First-principles data

Crystal	Symmetry	System	Theory	Remark	Result
Hf1 O4 Zr1	Pc	nearest-neighbor Y_{Hf}–C_{O} pair, ordered alloy, lowest-energy configuration for each charge state	DFT (r2SCAN)	not checked against measurements	lowest eigenvalue of the elastic dipole tensor in charge state -1, with the Fermi level at the VBM (positive for lattice expansion) 7.4 eV; intermediate principal value of the elastic dipole tensor (positive = expansive) for charge state -1, Fermi level at the VBM 11.8 eV; P_1 in the -1 charge state for E_F = E_v (elastic dipole principal values ordered P_1 ≥ P_2 ≥ P_3, positive for dilatation of the crystal) 24.0 eV
gaseous TaF5	-	name: tantalum pentafluoride	binary-encounter-Bethe (BEB) theory on G0W0 levels//ωB97X-D3(BJ)	not checked against measurements	total electron impact ionisation cross-section at 500 eV 5.83 Å²; total electron impact ionisation cross-section at 1000 eV 3.74 Å²
O4 Sn1 Zn2	P4₁22	point defect As_{Zn}, at the 4a Wyckoff position with 6 O nearest neighbours, average distance 2.13 Å	hybrid DFT (HSE06)	the host's gap may be too narrow	(1+/3+) level relative to the valence band maximum 2.20 eV; (1+/3+) level's depth below the conduction band minimum 1.11 eV
clean a-Al₂O₃ surface	-	etch step *AlF + HF(g) → *AlF-F + H (on 1 O) (HF splitting its H-F bond; once the site has reacted with 1 HF), at a site with one Al that starts bonded to F at 1.66, O at 1.71, O at 1.79 and O at 1.83 Å, 1.11 nm² cell	r2SCAN+rVV10	not checked against measurements; one patch of a glass that a learned potential made	E_a (from the adsorbed state) 0.33 eV; barrier height relative to the separated reactants -0.68 eV; energy barrier for the reverse reaction 0.54 eV
aqueous conversion of [MoO₂(C₂O₄)₂]²⁻ to [MoO₂(C₂HO₄)₂(C₂O₄)]²⁻ by uptake of one neutral C₂H₂O₄ molecule	-	ligand, in any protonation state: oxalate	LC-ωPBE-D3(BJ)/SMD//B3LYP-D4 with no outer waters	not checked against measurements, and ωB97M-V/SMD's mean absolute error on binding constants is 9.3 log units	decadic logarithm of K_eq at 25 °C -4.7
ferroelectric o-phase (Pca21) Hf₀.₅Zr₀.₅O₂ (001) layer between two grounded O-terminated IrO₂ (100) contacts	-	8 cation planes thick, ordered alloy, rutile IrO2 strained to fit the film, abrupt single-domain model, polarization counted from cubic fluorite, with 1/2 O added for each outermost cation at its top interface, polarized toward the top interface	PBEsol on r2SCAN+rVV10 geometries	the same calculation in HSE06 missed its lab check; an electrode reconstructed	electron Schottky barrier height with polarization pointing away from the interface 3.20 eV; n-type Schottky barrier with polarisation pointing towards the interface 3.88 eV; E_F − E_V at the interface that the polarisation points away from 0.89 eV; p-type Schottky barrier with polarisation pointing towards the interface 0.20 eV
reaction Al(acac)I2* → Al(acac)I* + I* on Al/Cu-terminated η2-CuAl(001) (axes b < c < a)	-	acac: acetylacetonate	harmonic transition-state theory on optB88-vdW//rev-vdW-DF2	the same calculation in rev-vdW-DF2 missed its lab check on barriers	base-10 logarithm of the forward reaction rate constant in s⁻¹ at 200 °C 11.7; base-10 logarithm of the forward reaction rate constant in s⁻¹ at 300 °C 11.8; base-10 logarithm of the forward reaction rate constant in s⁻¹ at 400 °C 11.9; log10 of the reverse reaction rate per site in s⁻¹ at unit coverages and 300 °C 5.8; log10 of the probability of reaction per surface impingement from the gas at 300 °C 0.0
GaAs (space group F-43m) doped with 6.9×10²⁰ cm⁻³ Ti occupying 3.12% of the Ga sublattice	-	ordered neutral dopants, r2SCAN lattice parameters of the pristine host, site symmetry -42m, spin-orbit coupling neglected	LAK on r2SCAN geometries	not checked against measurements; another form is close in energy, and other methods may prefer it; one dopant per cell can't show mixed charge states	number of free charge carriers in the host bands per impurity atom 0.00
initially clean Al(100) with 3.1 Cl atoms added per nm²	-	recoil ejection of AlCl from the surface, kick along the outward normal to the group fragment of 1 Al and 1 Cl as a whole with ligands that it shared with its neighbours, which has 6 Al-Al and 1 Cl-Al bonds to the surface and whose Al lies 3.98 Å below the highest atom, 1.27 nm² cell at 0 K, one trajectory after a recoil of 4.351 eV	r2SCAN molecular dynamics	-	potential energy gain after 15.17 fs 0.48 eV; potential energy gain after 31.4 fs 1.23 eV; potential energy gain after 49.19 fs 1.75 eV; potential energy gain after 67.57 fs 2.14 eV; potential energy gain after 93.01 fs 2.71 eV; potential energy gain after 120.28 fs 3.16 eV
TiN(111), with a full layer of O in the places of the next N	-	recoil ejection of N from the surface, kick along the outward normal to the N atom, which has 6 N-Ti bonds to the surface and lies 2.18 Å below the highest atom, 0.93 nm² cell at 0 K, one trajectory after a recoil of 18.31 eV	r2SCAN molecular dynamics	-	strongest attractive force pulling the nitrogen atom back towards the surface 9.68 eV/Å; upward shift of the nitrogen atom where the force is largest 0.80 Å; polar emission angle as the N comes clear of the surface 1 deg; parallel kinetic energy E_∥ of N on clearing the surface 0.00 eV; substrate kinetic energy as the nitrogen atom escapes from the surface 2.88 eV; greatest atomic displacement in the substrate at the instant the recoiling N escapes 0.52 Å
NiCl adsorbed on Ni/Si-terminated NiSi(111) precovered with 5.2 CH3 per nm²	-	1.16 nm² cell	rev-vdW-DF2	-	d_min(Ni–Si), adsorbate Ni to surface Si 2.22 Å; shortest bond between an Ni atom of the adsorbate and an Ni atom of the surface 2.46 Å; d_min(Cl–Ni), adsorbate Cl to surface Ni 2.49 Å; d_Ni–Cl of the adsorbed species 2.20 Å
rearranged form of bare C54-TiSi₂(001), after adsorbing 0.6 F per nm²	-	1.57 nm² surface cell	r2SCAN+rVV10	a rebuilt layer, which a real surface needn't reach	no. of broken back bonds (whole cell) 5
Mo1 Si2	I4/mmm	(001) cleavage through a layer of substitutional Cu on Mo sites, C11b-type structure, Cu coverage 2.44 nm⁻² (1 per 4 in-plane primitive cells), neutral supercell, cut across a 1.33 Å interplanar gap, both faces Si-terminated	DFT (r2SCAN)	-	cleavage stress σ at an opening of 2.2 Å (unrelaxed) 4.15 GPa
SiH₂I₂(ads) on NiSi₂(111) (Si-term., 7.8 CO/nm² preadsorbed)	-	surface cell area 1.15 nm²	optB88-vdW//rev-vdW-DF2	the same calculation in rev-vdW-DF2 missed its lab check on clean surfaces; the surface itself rearranges; the layer rearranges into a lower form than its reference; the layer has a lower arrangement that the search missed; the layer is metastable	adsorption energy ΔE_ads (exothermic negative) -0.65 eV; change in adsorbate binding energy from the clean surface (positive = weakened, negative = strengthened) -0.01 eV
clean Cu(100)	-	ordered monolayer of the thiol C11H22S (R-SH → RS* + ½ H2, R = undec-10-enyl), 3.94 molecules per square nanometre, with 1 in the computational cell	rev-vdW-DF2	this kind of calculation missed its lab check; without the metal adatoms that real thiolates bind; such tilts were far too large	tilt angle of the tails relative to the surface normal 47 deg
Mo3Si	Pm-3n	C trapped at a vacancy of Si	RPBE on rescaled r2SCAN geometries	not checked against measurements	common logarithm of the vacancy content per matrix atom that puts half of the C in C–vacancy complexes at 100 °C -34.6; common logarithm of the vacancy content per matrix atom that puts half of the C in C–vacancy complexes at 400 °C -19.8; common logarithm of the vacancy content per matrix atom that puts half of the C in C–vacancy complexes at 800 °C -13.0